Simulation summary

Pb2ZrTiO6 [Pmm2] / PBE / ΔH_f -2.39 eV atom⁻¹
RuNbO₄ [Cmmm], -1% biaxial strain in the (001) plane / PBE / electronic density of states near the Fermi level (within about 0.2 eV) 0.630 states/eV per atom / energy relative to the unstrained structure 1.642 meV/atom / average in-plane stress (tensile positive) -3.132 GPa
ZrBeSi [P6₃/mmc], -3% biaxial strain in the (11-20) plane / LDA / lowest zone-centre optic mode frequency (negative when imaginary) 195.9 cm⁻¹
ZrNF [F-43m], +1% uniaxial strain along [001] / PBEsol / computed E_g 3.09 eV
ordered Ge₀.₇₅Si₀.₂₅O₂ [P2/m] / GW (G0W0@PBE) / computed E_g 4.63 eV
TiNbSi4 [Pmma], -4.5% biaxial strain in the (001) plane / LAK / electronic density of states near the Fermi level (within about 0.4 eV) 0.324 states/eV per atom
In2GaAlO6 [R3], at 4 GPa / RPBE / computed E_g 2.45 eV
CrO3 [Ama2], -3.6% biaxial strain in the (001) plane, other dimensions held / HSE06 / computed minimum direct energy gap 3.280 eV; vs measured: unstrained CrO3 (Ama2): optical gap = 2.0 eV (crystalline)